DFT results

1. ordered SrSe0.75S0.25 (P4/mmm, no. 123): r²SCAN+rVV10 ab-plane effective electron mass 0.39 m_e, electron effective mass along [001] 0.42 m_e
2. C4H9NO3 (P212121, no. 19): r²SCAN+rVV10 electron effective mass along [001] 8.6 m_e, electron effective mass along a 12 m_e, electron effective mass along the b axis 21 m_e
3. AcHSe (P63/mmc, no. 194): DFT (r2SCAN) ab-plane effective electron mass 0.34 m_e, electron effective mass along [001] 0.44 m_e
4. H2O (water) (C2221, no. 20): r²SCAN+rVV10 electron effective mass along a 0.56 m_e, electron effective mass along the b axis 0.56 m_e, electron effective mass along [001] 0.57 m_e
5. MgAl2Te4 (R-3m, no. 166): r²SCAN+rVV10 ab-plane effective electron mass 0.28 m_e, electron effective mass along [001] 0.58 m_e
6. LaThN2I (P21/m): r²SCAN+rVV10 me* at 10° from the ab-plane normal 0.75 m_e, electron effective mass along the b axis 0.80 m_e, effective electron mass at 10° to the a direction 1.1 m_e
7. CaCO3 (calcium carbonate) (Pnma, no. 62): DFT (r2SCAN) electron effective mass along the b axis 1.2 m_e, electron effective mass along a 1.3 m_e, electron effective mass along [001] 1.9 m_e
8. C20H23N3O7 (P1, no. 1): r²SCAN+rVV10 effective electron mass at 21° to the a direction 3.5 m_e, conduction-band effective mass at 8° from [10−1] 4.5 m_e
9. Li2YPuS4 (P2/m): DFT (r2SCAN) electron effective mass along the b axis 4.9 m_e
10. MgSn(AsO4)2 (C2/m, no. 12): DFT (r2SCAN) electron effective mass along the b axis 0.32 m_e, effective electron mass at 9° to the a direction 0.43 m_e, me* at 9° from the ab-plane normal 0.48 m_e
11. C16H16ClNO3 (P21, no. 4): r²SCAN+rVV10 effective electron mass at 6° to the a direction 3.7 m_e, me* at 6° from the ab-plane normal 44 m_e
12. ZnCoF4 (C2/c, no. 15): r²SCAN+U me* at 13° from the ab-plane normal 0.55 m_e, conduction-band effective mass normal to that direction 0.52 m_e
13. NaGd2F7 (R-3m, no. 166): DFT (r2SCAN) ab-plane effective electron mass 41 m_e
14. Pb5V3O12Cl (P63/m, no. 176): DFT (r2SCAN) ab-plane effective electron mass 5.3 m_e, electron effective mass along [001] 2.6 m_e
15. MgMn4O8 (Pm, no. 6): r²SCAN+U electron effective mass along the b axis 1.5 m_e, electron effective mass at 2° from the normal to the bc plane 13 m_e
16. La3CuGeSe7 (P63, no. 173): r²SCAN+rVV10 ab-plane effective electron mass 0.90 m_e, electron effective mass along [001] 0.45 m_e